Simulation summary

GeHfO3 in P21/m by r²SCAN (remark: doubtful) → electron band mass 0.82 m_e
LuWO4 in P2/c, +1.6% biaxial strain in the (010) plane by HSE → average volume per atom 12.0 A^3/atom
t-zirconium dioxide, +1.5% shear strain between [100] and [001] by GGA-PBEsol → total energy per atom referenced to zero strain 0.287 meV atom⁻¹, shear stress σs 0.471 GPa
ordered Hf0.5Zr0.5As0.5P0.5 in R3m by HSE (remark: doubtful: it includes the strain energy of another functional's geometry) → enthalpy of formation -1.41 eV per atom
SeAsPO6F2 in P3 by r²SCAN+D3(BJ) → electron band mass 1.35 m_e
Ba4Pb2BiAsSb2 in Pm by PET-MAD-S 1.6 (machine-learned potential) → G_Hill 10.02 GPa, Hill Young's modulus EH 26.65 GPa, isotropic Poisson ratio (VRH) 0.330, longitudinal sound speed in the polycrystalline material 2.564 km s⁻¹, polycrystalline transverse sound velocity 1.291 km s⁻¹, θD from elastic constants 124.8 K
Ga6NP5 in Pmm2 by r²SCAN → electron band mass 0.14 m_e
RbCrF6 in R-3, -2.4% biaxial strain in the (0001) plane by GGA-PBEsol → maximum local spin moment 0.884 μB, total energy per atom referenced to zero strain 1.654 meV atom⁻¹, half-trace of the in-plane stress tensor (compression negative) -0.796 GPa
TiIrCu in I4mm, on the lattice of TiNiCu by r²SCAN → DOS near EF (about ±0.2 eV) 0.236 states/eV per atom, avg. Fermi velocity vF 3.190 10⁵ m/s, unscreened plasma energy averaged over polarisation directions 2.466 eV, intraband plasma frequency ωp (E ∥ ab) 2.731 eV, free-carrier plasma energy in the c direction 1.824 eV, (ρλ)_avg over directions 38.39 10⁻¹⁶ Ω m²
HfNbVN3 in P312 by HSE → average volume per atom 10.8 A^3/atom
NbCoPtSi2 in I-4m2 by PET-OMat-S (machine-learned potential) → elastic constant C44 52.00 GPa, isotropic Poisson ratio (VRH) 0.334, longitudinal sound speed in the polycrystalline material 5.531 km s⁻¹, polycrystalline transverse sound velocity 2.761 km s⁻¹, θD from elastic constants 380.5 K
PdPtAuCu2 in Cm by PET-OMat-S (machine-learned potential) → polycrystalline transverse sound velocity 1.733 km s⁻¹, θD from elastic constants 238.2 K
TiTaGaC in P-3m1, -3% biaxial strain in the (0001) plane by r²SCAN → average volume per atom 13.3 A^3/atom
TiRu3C in Pm-3m, on the lattice of ZrRu3C by HSE → calculated energy gap 0.00 eV
lutetium pyrogermanate (Lu2Ge2O7) in C2/m by LAK (remark: doubtful: it includes the strain energy of another functional's geometry) → enthalpy of formation -2.86 eV per atom
InGa2Al3P6 in Pmm2 by GGA-PBEsol (remark: doubtful) → static εr 11.8